First-principles data

formula  symmetry  case  functional  remark  result  experiment
NbHf<sub>3</sub>N  Pm-3m  -  r2SCAN+rVV10  -  energy of formation -0.9 eV per atom  -
InZn<sub>8</sub>  I4/mmm  -  PET-OMat-S (machine-learned potential)  -  volume 16 Å³ per atom  -
VAuF<sub>6</sub>  R-3  -  RPA@r2SCAN  -  energy of formation -2.0 eV per atom  -
Li<sub>2</sub>MgSiS<sub>4</sub>  I-42m  -  GGA-PBEsol  -  onset of strong absorption (10 per μm) 4.123 eV; reflectance at 589 nm 15.95 %; refractive index at 589 nm 2.330; extinction coefficient at 589 nm 0.000; refractive index at 193 nm 2.380; extinction coefficient at 193 nm 1.224  -
Ni<sub>4</sub>PtCoMn<sub>4</sub>  P4/m  (001)-plane biaxial strain: +1%  GGA-PBEsol  not the ground state  net moment 1.6 μB per atom  -
AgPdCa  Imma  -  HSE  doubtful: it includes the strain energy of another functional's geometry  energy of formation -0.5 eV per atom  -
MoC (molybdenum monocarbide)  P6<sub>3</sub>/mmc  -  MS2  -  energy of formation 0.2 eV per atom  MoC (phase not stated): formation enthalpy -28.5 kJ/mol (298.15 K)
Ta4W5  P-3m1  -  WC  -  volume 17 Å³ per atom  -